First-principles data

Calculations on a neutral In-on-Y antisite in YScInN3 (space group P2/m) (24-atom cell) with HSE12s yield a calculated max. energy gap near E_F of 2.627 eV and a calculated highest occupied to lowest unoccupied eigenvalue gap of 2.627 eV.
With HSE06, we obtain for Ga_Mg (site 1 of 2) in Mg3MoN4 (space group Pmn21, No. 31) (1 out of 12) a calculated max. energy gap near E_F of 3.504 eV, a calculated highest occupied to lowest unoccupied eigenvalue gap of 0.077 eV, a net spin magnetic moment per cell of 1 Bohr magnetons and a maximum site-projected spin moment of 0.305 Bohr magnetons.
With r2SCAN, we obtain for O_i (q = 0) in NaAuSe2 (space group P21/c, No. 14) (32-site supercell) a calculated max. energy gap near E_F of 1.060 eV and a calculated highest occupied to lowest unoccupied eigenvalue gap of 1.060 eV.
With HSE06, we obtain for Se_S (site 2 of 3) in Cd5S3Te2 (space group Cm, No. 8) (1 out of 9) a calculated max. energy gap near E_F of 0.723 eV and a calculated highest occupied to lowest unoccupied eigenvalue gap of 0.723 eV. In the lab, CdS0.6Te0.4 (alloy) shows an optical gap of 1.54 eV (film, direct allowed transition, Tauc plot).
Calculations on P_N in RuCd2C6N6 (space group P-31m, No. 162) (1 out of 18) with evGW@r²SCAN yield a calculated max. energy gap near E_F of 4.292 eV and a calculated highest occupied to lowest unoccupied eigenvalue gap of 4.292 eV.
Calculations on Li_Zn (q = 0) (3-fold site) in LiZnBO3 (space group P-1, No. 2) (48-site supercell) with HSE06 (remark: doubtful: the run may have ended in a false, metastable or unconverged electronic or spin state) yield a calculated max. energy gap near E_F of 5.553 eV and a calculated highest occupied to lowest unoccupied eigenvalue gap of 0.000 eV.
Calculations on Bi_Ge in ZrGeSiN4 (space group I212121, No. 24) (1 out of 4) with HSE06 (remark: doubtful) yield a calculated max. energy gap near E_F of 0.890 eV, a net spin magnetic moment per cell of 0.000 Bohr magnetons and a maximum site-projected spin moment of 0.000 Bohr magnetons.
Calculations on V_Br (q = 0) (site 3 of 3) in NbSeBr3 (space group P2/c, No. 13) (40-site supercell) with HSEsol (remark: doubtful) yield a calculated max. energy gap near E_F of 1.254 eV.
With PBEsol, we obtain for V_Se (q = 0) (site 2 of 3) in Ba2TiSe4 (space group P21/m, No. 11) (28-site supercell) a calculated max. energy gap near E_F of 0.998 eV and a calculated highest occupied to lowest unoccupied eigenvalue gap of 0.015 eV.
Calculations on Te_Se (site 1 of 2) in a sheet of Ge4SSe3 (dopant: Te, 8.33%) with HSEsol yield a calculated max. energy gap near E_F of 1.452 eV and a calculated highest occupied to lowest unoccupied eigenvalue gap of 1.452 eV.
Calculations on Cs2RbAlCl6 (space group Fm-3m) with HSE06 yield a calculated max. energy gap near E_F of 5.991 eV and a calculated highest occupied to lowest unoccupied eigenvalue gap of 5.991 eV.
Calculations on S_N in P4N3Cl11 (space group R3, No. 146) (1 out of 6) with HSE06 yield a calculated max. energy gap near E_F of 2.089 eV, a calculated highest occupied to lowest unoccupied eigenvalue gap of 1.612 eV, a net spin magnetic moment per cell of 1 Bohr magnetons and a maximum site-projected spin moment of 0.252 Bohr magnetons.
With HSE06, we obtain for Cl_S (next to 2 Ba, 3 K and 1 Th) in K2BaThS4 (space group P2/m, No. 10) (1 out of 16) a calculated max. energy gap near E_F of 3.191 eV and a calculated highest occupied to lowest unoccupied eigenvalue gap of 0.000 eV.
With HSE06, we obtain for C substituting for N in UN2 (space group Fm-3m) (1 in 32) a calculated max. energy gap near E_F of 1.310 eV and a calculated highest occupied to lowest unoccupied eigenvalue gap of 0.000 eV.
Calculations on S_O in Ba2Mn2As2O (space group C2/m, No. 12) (1 out of 4) with HSE06 yield a calculated max. energy gap near E_F of 1.628 eV, a calculated highest occupied to lowest unoccupied eigenvalue gap of 1.628 eV, a net spin magnetic moment per cell of 0.000 Bohr magnetons and a maximum site-projected spin moment of 4.180 Bohr magnetons.
With optB88-vdW, we obtain for BiSeI (space group P21/m, No. 11) a calculated max. energy gap near E_F of 1.280 eV and a calculated highest occupied to lowest unoccupied eigenvalue gap of 1.280 eV. When BiSeI (Pnma) is measured, the optical gap is 1.3 eV (light polarised E parallel to c).